Simulation summary

Compound & Space group & Case & Functional & Remark & Result \\
\hline
Mg₃Al₂N₄ & C2/c & mobile electrons & r2SCAN+SOC & - & thermopower at 600 K for a doping level of 1e+18 cm⁻³ -427 μV K⁻¹; thermopower at 600 K for a doping level of 1e+19 cm⁻³ -235 μV K⁻¹; thermopower at 600 K for a doping level of 1e+20 cm⁻³ -83 μV K⁻¹ \\
Cd₂OSe & I4̄2d & p-type transport & HSE06+SOC & - & thermopower at 600 K for a doping level of 1e+18 cm⁻³ 688 μV K⁻¹; thermopower at 600 K for a doping level of 1e+19 cm⁻³ 494 μV K⁻¹; thermopower at 600 K for a doping level of 1e+20 cm⁻³ 301 μV K⁻¹; thermopower at 600 K for a doping level of 1e+21 cm⁻³ 138 μV K⁻¹ \\
CdZnTeSe & R3m & mobile electrons & HSE06+SOC & - & thermopower at 600 K for a doping level of 1e+18 cm⁻³ -317 μV K⁻¹; thermopower at 600 K for a doping level of 1e+19 cm⁻³ -141 μV K⁻¹; thermopower at 600 K for a doping level of 1e+20 cm⁻³ -44 μV K⁻¹ \\
BiGaTeO₆ & P312 & p-type transport & r2SCAN+SOC & - & thermopower at 600 K for a doping level of 1e+18 cm⁻³ 594 μV K⁻¹; thermopower at 600 K for a doping level of 1e+19 cm⁻³ 397 μV K⁻¹; thermopower at 600 K for a doping level of 1e+20 cm⁻³ 211 μV K⁻¹; thermopower at 600 K for a doping level of 1e+21 cm⁻³ 94 μV K⁻¹ \\
YAG (Y3Al5O12) & Ia-3d & holes & r2SCAN+SOC & - & thermopower at 600 K for a doping level of 1e+18 cm⁻³ 778 μV K⁻¹; thermopower at 600 K for a doping level of 1e+19 cm⁻³ 579 μV K⁻¹; thermopower at 600 K for a doping level of 1e+20 cm⁻³ 382 μV K⁻¹; thermopower at 600 K for a doping level of 1e+21 cm⁻³ 190 μV K⁻¹ \\
CaGa₂As₂ & R3̄m & mobile electrons & HSE06+SOC & - & thermopower at 600 K for a doping level of 1e+18 cm⁻³ -376 μV K⁻¹; thermopower at 600 K for a doping level of 1e+19 cm⁻³ -316 μV K⁻¹; thermopower at 600 K for a doping level of 1e+20 cm⁻³ -157 μV K⁻¹; thermopower at 600 K for a doping level of 1e+21 cm⁻³ -74 μV K⁻¹ \\
BaMgSnSb₂ & Cmc2₁ & p-type transport & HSE06+SOC & - & thermopower at 600 K for a doping level of 1e+18 cm⁻³ -8 μV K⁻¹; thermopower at 600 K for a doping level of 1e+19 cm⁻³ -8 μV K⁻¹; thermopower at 600 K for a doping level of 1e+20 cm⁻³ -5 μV K⁻¹; thermopower at 600 K for a doping level of 1e+21 cm⁻³ 18 μV K⁻¹ \\
AgSc(CO₃)₂ & C2/c & mobile electrons & HSE06+SOC & - & thermopower at 600 K for a doping level of 1e+18 cm⁻³ -670 μV K⁻¹; thermopower at 600 K for a doping level of 1e+19 cm⁻³ -473 μV K⁻¹; thermopower at 600 K for a doping level of 1e+20 cm⁻³ -288 μV K⁻¹; thermopower at 600 K for a doping level of 1e+21 cm⁻³ -141 μV K⁻¹ \\
LaYO₃ & Ibca & mobile electrons & r2SCAN+SOC & - & thermopower at 600 K for a doping level of 1e+18 cm⁻³ -532 μV K⁻¹; thermopower at 600 K for a doping level of 1e+19 cm⁻³ -336 μV K⁻¹; thermopower at 600 K for a doping level of 1e+20 cm⁻³ -158 μV K⁻¹; thermopower at 600 K for a doping level of 1e+21 cm⁻³ -55 μV K⁻¹ \\
LiTiO(PO₄) & Pnma & p-type transport & r2SCAN+SOC & - & thermopower at 600 K for a doping level of 1e+18 cm⁻³ 763 μV K⁻¹; thermopower at 600 K for a doping level of 1e+19 cm⁻³ 565 μV K⁻¹; thermopower at 600 K for a doping level of 1e+20 cm⁻³ 367 μV K⁻¹; thermopower at 600 K for a doping level of 1e+21 cm⁻³ 172 μV K⁻¹ \\
Ba₃BN₃ & P4/mmm & p-type transport & r2SCAN+SOC & The undoped crystal's own electrons and holes change the coefficient by 10 μV/K or more up to 10¹⁸ per cm³ at 600 K and up to 10¹⁹ at 900 K, and the second set's often at heavier doping and lower temperature too. Those values hang on the gap, and on giving electrons and holes the same relaxation time. r2SCAN usually makes a gap too narrow. HSE06 gives these bands a gap of 1.31 eV & thermopower at 600 K for a doping level of 1e+18 cm⁻³ 696 μV K⁻¹; thermopower at 600 K for a doping level of 1e+19 cm⁻³ 510 μV K⁻¹; thermopower at 600 K for a doping level of 1e+20 cm⁻³ 320 μV K⁻¹; thermopower at 600 K for a doping level of 1e+21 cm⁻³ 166 μV K⁻¹ \\
LaCuMgSe3 & P21/m & holes & HSE06+SOC & - & thermopower at 600 K for a doping level of 1e+18 cm⁻³ 628 μV K⁻¹; thermopower at 600 K for a doping level of 1e+19 cm⁻³ 430 μV K⁻¹; thermopower at 600 K for a doping level of 1e+20 cm⁻³ 237 μV K⁻¹; thermopower at 600 K for a doping level of 1e+21 cm⁻³ 70 μV K⁻¹ \\
BaLaCuSe₂S & Cmcm & mobile electrons & r2SCAN+SOC & - & thermopower at 600 K for a doping level of 1e+18 cm⁻³ -523 μV K⁻¹; thermopower at 600 K for a doping level of 1e+19 cm⁻³ -327 μV K⁻¹; thermopower at 600 K for a doping level of 1e+20 cm⁻³ -146 μV K⁻¹ \\
YNiBC & P4/nmm & p-type transport & r2SCAN+SOC & The undoped crystal's own electrons and holes change the coefficient by 10 μV/K or more up to 10²¹ per cm³ at 300 K, up to 10²¹ at 600 K and up to 10²¹ at 900 K, and the second set's often at heavier doping and lower temperature too. Those values, of which some even have their sign reversed, hang on the overlap, and on giving electrons and holes the same relaxation time. r2SCAN can close a real gap. HSE06 gives these bands no gap & thermopower at 600 K for a doping level of 1e+18 cm⁻³ -9 μV K⁻¹; thermopower at 600 K for a doping level of 1e+19 cm⁻³ -9 μV K⁻¹; thermopower at 600 K for a doping level of 1e+20 cm⁻³ -9 μV K⁻¹; thermopower at 600 K for a doping level of 1e+21 cm⁻³ -9 μV K⁻¹ \\
C₁₂H₁₀Cl₂HgN₂O₄ & P1̄ & p-type transport & r2SCAN+SOC & - & thermopower at 600 K for a doping level of 1e+18 cm⁻³ 687 μV K⁻¹; thermopower at 600 K for a doping level of 1e+19 cm⁻³ 488 μV K⁻¹; thermopower at 600 K for a doping level of 1e+20 cm⁻³ 289 μV K⁻¹; thermopower at 600 K for a doping level of 1e+21 cm⁻³ 98 μV K⁻¹ \\
CuSnSeF & P4/nmm & mobile electrons & r2SCAN+SOC & The undoped crystal's own electrons and holes change the coefficient by 10 μV/K or more up to 10¹⁸ per cm³ at 600 K and up to 10¹⁹ at 900 K, and the second set's often at heavier doping and lower temperature too. Those values hang on the gap, and on giving electrons and holes the same relaxation time. r2SCAN usually makes a gap too narrow. HSE06 gives these bands a gap of 1.23 eV & thermopower at 600 K for a doping level of 1e+18 cm⁻³ -590 μV K⁻¹; thermopower at 600 K for a doping level of 1e+19 cm⁻³ -404 μV K⁻¹; thermopower at 600 K for a doping level of 1e+20 cm⁻³ -222 μV K⁻¹; thermopower at 600 K for a doping level of 1e+21 cm⁻³ -89 μV K⁻¹ \\
Ag2MgSiSe3S & Cm & holes & r2SCAN+SOC & - & thermopower at 600 K for a doping level of 1e+18 cm⁻³ 686 μV K⁻¹; thermopower at 600 K for a doping level of 1e+19 cm⁻³ 488 μV K⁻¹; thermopower at 600 K for a doping level of 1e+20 cm⁻³ 294 μV K⁻¹; thermopower at 600 K for a doping level of 1e+21 cm⁻³ 124 μV K⁻¹ \\
BaAu₂Se₂ & I4₁/amd & mobile electrons & r2SCAN+SOC & - & thermopower at 600 K for a doping level of 1e+18 cm⁻³ -542 μV K⁻¹; thermopower at 600 K for a doping level of 1e+19 cm⁻³ -345 μV K⁻¹; thermopower at 600 K for a doping level of 1e+20 cm⁻³ -160 μV K⁻¹; thermopower at 600 K for a doping level of 1e+21 cm⁻³ -47 μV K⁻¹ \\
MgZn₃O₄ & Pmn2₁ & mobile electrons & r2SCAN+SOC & - & thermopower at 600 K for a doping level of 1e+18 cm⁻³ -413 μV K⁻¹; thermopower at 600 K for a doping level of 1e+19 cm⁻³ -222 μV K⁻¹; thermopower at 600 K for a doping level of 1e+20 cm⁻³ -76 μV K⁻¹ \\
Ba₂PdO₃ & Immm & p-type transport & HSE06+SOC & - & thermopower at 600 K for a doping level of 1e+18 cm⁻³ 692 μV K⁻¹; thermopower at 600 K for a doping level of 1e+19 cm⁻³ 494 μV K⁻¹; thermopower at 600 K for a doping level of 1e+20 cm⁻³ 296 μV K⁻¹; thermopower at 600 K for a doping level of 1e+21 cm⁻³ 116 μV K⁻¹ \\
alpha-AgSbS₂ & C2/c & mobile electrons & r2SCAN+SOC & - & thermopower at 600 K for a doping level of 1e+18 cm⁻³ -612 μV K⁻¹; thermopower at 600 K for a doping level of 1e+19 cm⁻³ -414 μV K⁻¹; thermopower at 600 K for a doping level of 1e+20 cm⁻³ -221 μV K⁻¹; thermopower at 600 K for a doping level of 1e+21 cm⁻³ -58 μV K⁻¹ \\
delafossite CuRhO₂ & R3̄m & mobile electrons & r2SCAN+SOC & The undoped crystal's own electrons and holes change the coefficient by 10 μV/K or more up to 10¹⁹ per cm³ at 900 K, and the second set's often at heavier doping and lower temperature too. Those values hang on the gap, and on giving electrons and holes the same relaxation time. r2SCAN usually makes a gap too narrow. HSE06 gives these bands a gap of 2.26 eV & thermopower at 600 K for a doping level of 1e+18 cm⁻³ -677 μV K⁻¹; thermopower at 600 K for a doping level of 1e+19 cm⁻³ -480 μV K⁻¹; thermopower at 600 K for a doping level of 1e+20 cm⁻³ -285 μV K⁻¹; thermopower at 600 K for a doping level of 1e+21 cm⁻³ -115 μV K⁻¹ \\
VAs₂ & C2/m & p-type transport & HSE06+SOC & - & thermopower at 600 K for a doping level of 1e+18 cm⁻³ -34 μV K⁻¹; thermopower at 600 K for a doping level of 1e+19 cm⁻³ -33 μV K⁻¹; thermopower at 600 K for a doping level of 1e+20 cm⁻³ -21 μV K⁻¹; thermopower at 600 K for a doping level of 1e+21 cm⁻³ 60 μV K⁻¹ \\
ZnSO₄·H₂O & C2/c & p-type transport & r2SCAN+SOC & - & thermopower at 600 K for a doping level of 1e+18 cm⁻³ 732 μV K⁻¹; thermopower at 600 K for a doping level of 1e+19 cm⁻³ 533 μV K⁻¹; thermopower at 600 K for a doping level of 1e+20 cm⁻³ 337 μV K⁻¹; thermopower at 600 K for a doping level of 1e+21 cm⁻³ 155 μV K⁻¹ \\
Al7S10 & R32 & holes & r2SCAN+SOC & - & thermopower at 600 K for a doping level of 1e+18 cm⁻³ 744 μV K⁻¹; thermopower at 600 K for a doping level of 1e+19 cm⁻³ 545 μV K⁻¹; thermopower at 600 K for a doping level of 1e+20 cm⁻³ 346 μV K⁻¹; thermopower at 600 K for a doping level of 1e+21 cm⁻³ 149 μV K⁻¹ \\
C₆H₈O₄Zn & P1̄ & p-type transport & r2SCAN+SOC & The holes are so heavy that they may hop rather than move in bands, which the calculation assumes & thermopower at 600 K for a doping level of 1e+18 cm⁻³ 747 μV K⁻¹; thermopower at 600 K for a doping level of 1e+19 cm⁻³ 549 μV K⁻¹; thermopower at 600 K for a doping level of 1e+20 cm⁻³ 351 μV K⁻¹; thermopower at 600 K for a doping level of 1e+21 cm⁻³ 159 μV K⁻¹ \\
SrCa3S4 & Cmmm & electrons & HSE06+SOC & - & thermopower at 600 K for a doping level of 1e+18 cm⁻³ -587 μV K⁻¹; thermopower at 600 K for a doping level of 1e+19 cm⁻³ -389 μV K⁻¹; thermopower at 600 K for a doping level of 1e+20 cm⁻³ -200 μV K⁻¹; thermopower at 600 K for a doping level of 1e+21 cm⁻³ -62 μV K⁻¹ \\
Ge2O3 & R-3 & electrons & HSE06+SOC & - & thermopower at 600 K for a doping level of 1e+18 cm⁻³ -739 μV K⁻¹; thermopower at 600 K for a doping level of 1e+19 cm⁻³ -541 μV K⁻¹; thermopower at 600 K for a doping level of 1e+20 cm⁻³ -342 μV K⁻¹; thermopower at 600 K for a doping level of 1e+21 cm⁻³ -146 μV K⁻¹ \\
wulfenite (PbMoO₄) & I4₁/a & p-type transport & r2SCAN+SOC & - & thermopower at 600 K for a doping level of 1e+18 cm⁻³ 764 μV K⁻¹; thermopower at 600 K for a doping level of 1e+19 cm⁻³ 565 μV K⁻¹; thermopower at 600 K for a doping level of 1e+20 cm⁻³ 367 μV K⁻¹; thermopower at 600 K for a doping level of 1e+21 cm⁻³ 173 μV K⁻¹ \\
WMo₃Se₈ & P6̄m2 & mobile electrons & r2SCAN+SOC & The undoped crystal's own electrons and holes change the coefficient by 10 μV/K or more up to 10¹⁸ per cm³ at 900 K, and the second set's often at heavier doping and lower temperature too. Those values hang on the gap, and on giving electrons and holes the same relaxation time. r2SCAN usually makes a gap too narrow & thermopower at 600 K for a doping level of 1e+18 cm⁻³ -686 μV K⁻¹; thermopower at 600 K for a doping level of 1e+19 cm⁻³ -489 μV K⁻¹; thermopower at 600 K for a doping level of 1e+20 cm⁻³ -296 μV K⁻¹; thermopower at 600 K for a doping level of 1e+21 cm⁻³ -134 μV K⁻¹ \\
Zn3O(SO4)2 & Cmcm & electrons & HSE06+SOC & - & thermopower at 600 K for a doping level of 1e+18 cm⁻³ -482 μV K⁻¹; thermopower at 600 K for a doping level of 1e+19 cm⁻³ -287 μV K⁻¹; thermopower at 600 K for a doping level of 1e+20 cm⁻³ -116 μV K⁻¹ \\
CuAlGeSe₄ & I4̄ & p-type transport & r2SCAN+SOC & The undoped crystal's own electrons and holes change the coefficient by 10 μV/K or more up to 10¹⁸ per cm³ at 900 K, and the second set's often at heavier doping and lower temperature too. Those values hang on the gap, and on giving electrons and holes the same relaxation time. r2SCAN usually makes a gap too narrow. HSE06 gives these bands a gap of 1.95 eV & thermopower at 600 K for a doping level of 1e+18 cm⁻³ 743 μV K⁻¹; thermopower at 600 K for a doping level of 1e+19 cm⁻³ 545 μV K⁻¹; thermopower at 600 K for a doping level of 1e+20 cm⁻³ 351 μV K⁻¹; thermopower at 600 K for a doping level of 1e+21 cm⁻³ 175 μV K⁻¹ \\